First-principles data

DFT (r2SCAN) predicts that Pb substituting for Ga in CaZn3Ga [I4mm] (1 in 5) has a density of states within about 0.4 eV of the Fermi level of 0.369 states/eV per atom.